Calculated properties

According to r2SCAN+rVV10, ZB indium arsenide has a bulk modulus of 60 GPa. Experiment gives it a bulk modulus of 57.9 GPa (zincblende).